First-principles data

At the DD-RSH-CAM level, Y_Al in α-Al2O3 (space group No. 167) (remark: a further charge may be stable) shows a highest stable charge of 1 e. According to DD-RSH-CAM, Gd on C's site in Si2CN4 (space group Aea2) (remark: a further charge may be stable; this method missed its lab check) has a highest stable charge of 3 e and a lowest stable charge of -1 e. At the DD-RSH-CAM level, Zr on Mg's site in MgAl2O4 spinel (space group Fd-3m) (remark: a further charge may be stable) shows a highest stable charge of 2 e and a lowest stable charge of 0.00 e. According to DD-RSH-CAM, Mn_i in FeSi-type RuSi (space group No. 198) (remark: a lower state may be missing; a charge may not be stable; this method missed its lab check) has a highest stable charge of 2 e. At the HSE06 level, Cr_i in wurtzite BeO (space group No. 186) (remark: a lower state may be missing; a further charge may be stable; this method missed its lab check) shows a highest stable charge of 3 e and a lowest stable charge of -4 e. At the HSE06 level, Br on P's site in zinc-blende AlP (space group F-43m) (remark: a further charge may be stable) shows a highest stable charge of 2 e and a lowest stable charge of 0.00 e. At the DD-RSH-CAM level, Au on In's site in InAl7N8 (space group Cm) (an ordered alloy) (remark: a charge may not be stable) shows a highest stable charge of 2 e. According to HSE06, a vacancy of Mo beside O on Te's site in free-standing monolayer 2H-MoTe2 (remark: a charge is only barely stable) has a highest stable charge of 1 e and a lowest stable charge of -2 e. At the r²SCAN with HSE06 band edges level, Al on La's site in cubic La2O3 (space group Ia-3) (on the 24d site with 6 O neighbours at a mean 2.45 Å) (remark: the carriers may be the host's own; a charge may not be stable; a further charge may be stable) shows a highest stable charge of 2 e. According to HSE06, Cr_Mg in ordered Mg0.125Zn0.875Se (space group No. 216) (an ordered alloy) (remark: this method missed its lab check) has a highest stable charge of 1 e and a lowest stable charge of -1 e. According to HSE06, Na on Zr's site in ZrO2 (space group Pca21) has a highest stable charge of 1 e and a lowest stable charge of -3 e. According to DD-RSH-CAM, Se on P's site in GaAl3P4 (space group P-43m) (an ordered alloy) (remark: a further charge may be stable; this method missed its lab check) has a highest stable charge of 1 e and a lowest stable charge of 0.00 e. At the r²SCAN with HSE06 band edges level, Mn_i in luzonite Ga0.75Al0.25As (an ordered alloy) (remark: a lower state may be missing) shows a highest stable charge of 2 e and a lowest stable charge of 0.00 e. According to HSE06, Li on Ce's site in ceria (CeO2) (space group Fm-3m) (remark: a further charge may be stable) has a highest stable charge of 3 e and a lowest stable charge of -3 e. According to DD-RSH-CAM, Ge_Bi in α-Bi2Se3 (remark: a further charge may be stable; this method missed its lab check) has a highest stable charge of 1 e and a lowest stable charge of -1 e. According to HSE06, Li_Hf in ordered Hf0.5Zr0.5O2 (space group No. 4) (an ordered alloy) (remark: a further charge may be stable) has a highest stable charge of 1 e and a lowest stable charge of -3 e. According to DD-RSH-CAM, Re_Y in trigonal YOF (remark: the carriers may be the host's own; a charge may not be stable) has a highest stable charge of 4 e and a lowest stable charge of -4 e. At the DD-RSH-CAM level, interstitial Ag in gamma-InSe (space group R3m) (remark: a lower state may be missing; this method missed its lab check) shows a highest stable charge of 1 e and a lowest stable charge of 0.00 e. At the HSE06 level, vanadium (V, which isn't a vacancy) on Al's site in Ga3AlP4 (space group P-43m) (an ordered alloy) (remark: this method missed its lab check) shows a highest stable charge of 0.00 e and a lowest stable charge of -1 e. According to HSE06, As_S in ordered ZnSe0.25S0.75 (space group No. 215) (an ordered alloy) (remark: a charge may not be stable; not checked against measurements) has a highest stable charge of 2 e. According to r²SCAN with HSE06 band edges, Ag_Y in YAG (Al5Y3O12) (remark: the carriers may be the host's own; a charge may not be stable) has a highest stable charge of 2 e. According to HSE06, Br_O in tetragonal perovskite TiBaO3 (on the 1b site with 2 Ti neighbours at a mean 2.05 Å) (remark: the perfect host is probably unstable at 0 K; a further charge may be stable; this method missed its lab check) has a highest stable charge of 1 e and a lowest stable charge of 0.00 e. According to HSE06, F_i in ordered Mg0.75Cd0.25Te (space group No. 215) (an ordered alloy) (remark: a lower state may be missing; this method missed its lab check) has a highest stable charge of 1 e and a lowest stable charge of -1 e. At the r²SCAN+rVV10 with HSE06 band edges level, Y on Ge's site in Ge4Se3S (space group P-1) (an ordered alloy, on the 2i site with 1 S + 2 Se neighbours at a mean 2.53 Å) (remark: a further charge may be stable; this method missed its lab check) shows a highest stable charge of 1 e and a lowest stable charge of 0.00 e. At the r²SCAN with HSE06 band edges level, B_i in zinc-blende ZnS (remark: a lower state may be missing; a further charge may be stable) shows a highest stable charge of 3 e and a lowest stable charge of -1 e. According to DD-RSH-CAM, Re on Zn's site in Zn2SnO4 (space group P4122) (on the 4a site with 6 O neighbours at a mean 2.13 Å) (remark: the carriers may be the host's own; a charge may not be stable; a further charge may be stable) has a highest stable charge of 5 e. At the HSE06 level, Si on Pb's site in galena (PbS) (space group Fm-3m) (remark: this method missed its lab check) shows a highest stable charge of 2 e and a lowest stable charge of 0.00 e. According to DD-RSH-CAM, Er_Zn in zinc-blende ZnTe (remark: the carriers may be the host's own; this method missed its lab check) has a highest stable charge of 1 e. According to HSE06, Hf_In in ordered In0.5Al0.5P (space group No. 115) (remark: a further charge may be stable; this method missed its lab check) has a highest stable charge of 1 e and a lowest stable charge of 0.00 e. According to HSE06, Au_Ti in anatase TiO2 (space group No. 141) (remark: a further charge may be stable) has a highest stable charge of 1 e and a lowest stable charge of -3 e. At the DD-RSH-CAM level, W on Mg's site in MgZnO2 (space group Pmc21) (an ordered alloy) (remark: a further charge may be stable) shows a highest stable charge of 4 e and a lowest stable charge of 0.00 e. At the r²SCAN with HSE06 band edges level, Pb on Al's site in GaAl7N8 (space group Cm) (an ordered alloy, on the 2a site with 4 N neighbours at a mean 1.90 Å) (remark: this method missed its lab check) shows a highest stable charge of 1 e and a lowest stable charge of -1 e.